{"formula": "ordered Mg0.375Cd0.625Te", "sg": "Pm, no. 6", "case": "neutral missing Mg atom (site 2 of 3), 32-site supercell", "xc": "DFT-HSE06", "remark": "doubtful: a missing or small moment may come from starting with too little spin, or none", "calculated largest energy gap near the Fermi level [eV]": 1.820, "calculated energy gap between occupied and unoccupied states [eV]": 0.000}
{"formula": "CrScNa2O4", "sg": "P2/m, no. 10", "xc": "DFT-r2SCAN", "calculated largest energy gap near the Fermi level [eV]": 2.455, "calculated energy gap between occupied and unoccupied states [eV]": 2.455}
{"formula": "ordered InSe0.75S0.25", "case": "substitutional Ga on the In site (site 1 of 4) in a sheet, x_Ga = 25%", "xc": "HSEsol+SOC", "calculated largest energy gap near the Fermi level [eV]": 2.264, "calculated energy gap between occupied and unoccupied states [eV]": 2.264}
{"formula": "ZnHgMg2Te4", "sg": "P-4m2, no. 115", "case": "substitutional In on the Zn site, on 1 of 4 sublattice sites", "xc": "DFT (LDA)", "calculated largest energy gap near the Fermi level [eV]": 0.599, "calculated energy gap between occupied and unoccupied states [eV]": 0.000}
{"formula": "SnCdNa2Te4", "sg": "I-4, no. 82", "case": "substitutional Pb on the Sn site, on 1 of 4 sublattice sites", "xc": "DFT-HSE06", "calculated largest energy gap near the Fermi level [eV]": 1.420, "calculated energy gap between occupied and unoccupied states [eV]": 1.420}
{"formula": "Ga2S2Te", "sg": "I4_1md, no. 109", "case": "substitutional Sb on the S site, on 1 of 12 sublattice sites", "xc": "r²SCAN+D3(BJ)-ATM", "calculated largest energy gap near the Fermi level [eV]": 1.594, "calculated energy gap between occupied and unoccupied states [eV]": 0.000}
{"formula": "GaBAs2", "sg": "I-42d", "case": "neutral Ga interstitial, 64-atom cell", "xc": "DFT-HSE06", "calculated largest energy gap near the Fermi level [eV]": 0.844, "calculated energy gap between occupied and unoccupied states [eV]": 0.000}
{"formula": "α-GaAgO2", "xc": "DFT-HSE06", "calculated largest energy gap near the Fermi level [eV]": 2.019, "calculated energy gap between occupied and unoccupied states [eV]": 2.019, "expt.": "band gap 2.38 eV (α, delafossite)"}
{"formula": "NbLaNaKO5", "sg": "P4/nmm, no. 129", "case": "substitutional Ge on the Nb site, on 1 of 4 sublattice sites", "xc": "r²SCAN+D3(BJ)-ATM", "calculated largest energy gap near the Fermi level [eV]": 3.517, "calculated energy gap between occupied and unoccupied states [eV]": 0.426}
{"formula": "Sn2HfF8", "case": "Pb substituting for Sn in a sheet, 1 in 8", "xc": "HISS", "calculated largest energy gap near the Fermi level [eV]": 6.132, "calculated energy gap between occupied and unoccupied states [eV]": 6.132}
{"formula": "Fe2PbP4O14", "sg": "P-1, no. 2", "case": "substitutional N on the O site (site 1 of 7), on 1 of 28 sublattice sites", "xc": "GW (G0W0@r²SCAN)", "remark": "not the ground state", "calculated largest energy gap near the Fermi level [eV]": 2.925, "calculated energy gap between occupied and unoccupied states [eV]": 2.925}
{"formula": "rock-salt SrO", "case": "substitutional Ti on the Sr site, on 1 of 16 sublattice sites", "xc": "mBEEF", "calculated largest energy gap near the Fermi level [eV]": 3.084, "calculated energy gap between occupied and unoccupied states [eV]": 0.000, "expt.": "undoped SrO (Fm-3m): band gap 5.8 eV"}
{"formula": "Al2Ag2Se3Te", "sg": "C2, no. 5", "case": "substitutional Co on the Al site, x_Co = 12.5%", "xc": "DD-r²SCANH", "remark": "doubtful: the moment doesn't fit the electron count, so bands are partly filled on this k-mesh", "calculated largest energy gap near the Fermi level [eV]": 1.722, "calculated energy gap between occupied and unoccupied states [eV]": 0.000, "total spin magnetic moment of the cell [Bohr magnetons]": 2.5, "highest spin moment of any atom [Bohr magnetons]": 2.425}
{"formula": "ZnBr2", "sg": "P42/nmc", "case": "Bi substituting for Zn, 1 in 8", "xc": "M06-SX", "calculated largest energy gap near the Fermi level [eV]": 2.094, "calculated energy gap between occupied and unoccupied states [eV]": 1.582, "total spin magnetic moment of the cell [Bohr magnetons]": 1, "highest spin moment of any atom [Bohr magnetons]": 0.476}
{"formula": "AlGa2PAs2", "sg": "Cm, no. 8", "case": "substitutional Se on the As site, on 1 of 10 sublattice sites", "xc": "DFT-HSE06", "calculated largest energy gap near the Fermi level [eV]": 2.030, "calculated energy gap between occupied and unoccupied states [eV]": 0.000}
{"formula": "Cd4S3Se", "sg": "Pm", "case": "neutral Cd interstitial, 32-atom cell", "xc": "DFT (LDA)", "remark": "doubtful", "calculated largest energy gap near the Fermi level [eV]": 0.506}
{"formula": "KCsSe5", "sg": "Cm, no. 8", "case": "neutral missing Se atom (site 2 of 3), 28-site supercell", "xc": "DFT-HSE06", "calculated largest energy gap near the Fermi level [eV]": 1.661, "calculated energy gap between occupied and unoccupied states [eV]": 1.661}
{"formula": "AuAgRb2H6", "sg": "I4/mmm, no. 139", "case": "substitutional Ge on the Au site, on 1 of 4 sublattice sites", "xc": "DFT-HSE06", "calculated largest energy gap near the Fermi level [eV]": 0.559, "calculated energy gap between occupied and unoccupied states [eV]": 0.000}
{"formula": "GaAgMg2Te4", "sg": "I-42m, no. 121", "case": "substitutional Al on the Ga site, on 1 of 4 sublattice sites", "xc": "ωB97X", "calculated largest energy gap near the Fermi level [eV]": 6.532, "calculated energy gap between occupied and unoccupied states [eV]": 6.532}
{"formula": "Cu2CdSiS2Te2", "sg": "Fmm2", "xc": "DFT-PBEsol", "calculated largest energy gap near the Fermi level [eV]": 0.339, "calculated energy gap between occupied and unoccupied states [eV]": 0.339}
{"formula": "InRuBa2O6", "sg": "Fm-3m, no. 225", "case": "substitutional Cd on the In site, on 1 of 4 sublattice sites", "xc": "PBE0", "remark": "not the ground state", "calculated largest energy gap near the Fermi level [eV]": 1.946, "calculated energy gap between occupied and unoccupied states [eV]": 0.000, "total spin magnetic moment of the cell [Bohr magnetons]": 11, "highest spin moment of any atom [Bohr magnetons]": 2.131}
{"formula": "Na5HCl4", "sg": "I4/mmm, no. 139", "case": "neutral F interstitial defect, 30-site supercell", "xc": "DFT-PBEsol", "calculated largest energy gap near the Fermi level [eV]": 4.216, "calculated energy gap between occupied and unoccupied states [eV]": 0.000}
{"formula": "wurtzite GaAs", "xc": "r²SCAN+D3(BJ)", "calculated largest energy gap near the Fermi level [eV]": 0.971, "calculated energy gap between occupied and unoccupied states [eV]": 0.971, "expt.": "GaAs (F-43m): band gap 1.43 eV (bulk)"}
{"formula": "ZrRb2Br6", "sg": "I4/m, no. 87", "xc": "CAM-B3LYP", "calculated largest energy gap near the Fermi level [eV]": 6.867, "calculated energy gap between occupied and unoccupied states [eV]": 6.867}